[PBEsol on r2SCAN geometries] Ag (Fm3̄m, No. 225), Fe on Ag's site at the top of the slip by 1/6[11-2] on (111) (remark: not checked against measurements): segregation energy at the site closest to the fault plane (negative = bound) = 0.045 eV, minimum segregation energy among sites near the fault, negative if attractive = 0.009 eV
[DD-PBE0 on HSE06 geometries] diamond cubic Si (Fd-3m), Al on Si's site next to interstitial Co, charge 0, spin 1, about C3v symmetry: total net spin on aluminum atoms = 0.07 electrons, total net spin on cobalt atoms = 1.58 electrons, total net spin on silicon atoms = 0.35 electrons
[rev-vdW-DF2 on r2SCAN+rVV10 geometries] amorphous organosilicate dielectric (SiCOH) averaging 0.67 methyl groups per silicon atom (simulated as Si₂₇C₁₈O₄₅H₅₄), one N2 molecule, at one cell's lowest site, centred 2.66 Å from the nearest atom of the undisturbed glass, closest contact N to H 2.67 Å (remark: not checked against measurements; the glass is a bond-switching model): incorporation energy E_inc (free-gas reference, negative means bound) = -0.14 eV
[rev-vdW-DF2] SiHOC(CH₃)(CHC(CH₃)(O))/Mo(111): intra-adsorbate O–Si bond length = 1.87 Å, intra-adsorbate Si–H bond length = 1.67 Å